Calculated properties

Q: What does r²SCAN give for Al3Au2PtZrHf2 (#38)?
A: The ΔE_f is -0.85 eV per atom.